formula  space group  method  remark  lattice thermal conductivity across the c axis at 300 K [W/(m K)]
AgHg2InS4  I-42m  DFT-PBEsol  doubtful  1.038